Simulation summary

ordered CdSe0.5Te0.5 (Cm, no. 8); HSE06; computed largest eigenvalue gap in the neighborhood of the Fermi level 1.323 eV; computed HOMO-LUMO gap 1.323 eV
Tl2ZrBr6 (R-3); r²SCAN; computed largest eigenvalue gap in the neighborhood of the Fermi level 2.897 eV; computed HOMO-LUMO gap 2.897 eV
akimotoite (MgSiO3) (R-3), Fe substituting for Mg, 1 in 8; PBEsol; computed largest eigenvalue gap in the neighborhood of the Fermi level 1.499 eV; computed HOMO-LUMO gap 0.000 eV; vs observed: undoped MgSiO3 (enstatite, Pbca): band gap = 8.8 eV (300 K, normal-incidence specular reflectance)
KCrO2 (P6_3/mmc, no. 194); HSE12 (remark: not the ground state); computed largest eigenvalue gap in the neighborhood of the Fermi level 4.921 eV; computed HOMO-LUMO gap 4.921 eV; largest atomic spin magnetic moment 2.666 μB
MgZn6O7 (Cm, no. 8), neutral O vacancy (V_O) (site 2 of 7), 28-atom supercell; GW (G₀W₀@r²SCAN); computed largest eigenvalue gap in the neighborhood of the Fermi level 2.906 eV; computed HOMO-LUMO gap 2.906 eV
EuMg2H6 (P4/mmm, no. 123), neutral Eu antisite on the Mg site (Eu_Mg), 36-atom supercell; HSE06; computed largest eigenvalue gap in the neighborhood of the Fermi level 1.521 eV; computed HOMO-LUMO gap 1.521 eV; net spin magnetisation per cell 35 μB; largest atomic spin magnetic moment 6.838 μB
MgCdIn4O8 (C2/m), neutral O interstitial, 28-atom cell; RS-DDH; computed largest eigenvalue gap in the neighborhood of the Fermi level 2.760 eV; computed HOMO-LUMO gap 2.760 eV
WAlO4 (C2/m, no. 12), substitutional Ge impurity at the Al site (Ge_Al), 1 of 6 replaced; DD-RSH-CAM (remark: doubtful); computed largest eigenvalue gap in the neighborhood of the Fermi level 1.781 eV
InGa3Al2P6 (C222, no. 21), substitutional B impurity at the Al site (B_Al), 1 of 4 replaced; r²SCAN; computed largest eigenvalue gap in the neighborhood of the Fermi level 1.539 eV; computed HOMO-LUMO gap 1.539 eV
GaAlPAs (Pmm2), Hg substituting for Al, 1 in 8; PBEsol; computed largest eigenvalue gap in the neighborhood of the Fermi level 0.965 eV; computed HOMO-LUMO gap 0.000 eV
ZnMoO4 (P2/c, no. 13), substitutional Au impurity at the Mo site (Au_Mo), 1 of 4 replaced; r²SCAN+D3(BJ); computed largest eigenvalue gap in the neighborhood of the Fermi level 1.644 eV; computed HOMO-LUMO gap 0.000 eV; vs observed: undoped ZnMoO4 (wolframite, P2/c): band gap = 3.22 eV
ordered MoS1.25Te0.75 (Pm, no. 6), substitutional Bi impurity at the Te site (Bi_Te) (site 1 of 3), 1 of 6 replaced; LDA (remark: doubtful: the moment doesn't fit the electron count, so bands are partly filled on this k-mesh); computed largest eigenvalue gap in the neighborhood of the Fermi level 0.416 eV; computed HOMO-LUMO gap 0.000 eV
ordered Ga0.5Al1.5BAs3 (P3m1, no. 156); HSE06; computed largest eigenvalue gap in the neighborhood of the Fermi level 0.962 eV; computed HOMO-LUMO gap 0.962 eV
Sn2Ge2SeTe3 (R3m), neutral Se vacancy, 32-atom cell; B3LYP (remark: doubtful); computed largest eigenvalue gap in the neighborhood of the Fermi level 0.470 eV; computed HOMO-LUMO gap 0.470 eV
ordered In0.375Ga0.125Al0.5N (P-4, no. 81), neutral Ga antisite on the In site (Ga_In) (site 2 of 2), 32-atom supercell; LDA; computed largest eigenvalue gap in the neighborhood of the Fermi level 1.834 eV; computed HOMO-LUMO gap 1.834 eV
InGa3AlSb5 (P1), neutral Al-on-Ga antisite (site 1 of 3), 30-atom cell; HSE06; computed largest eigenvalue gap in the neighborhood of the Fermi level 0.993 eV; computed HOMO-LUMO gap 0.993 eV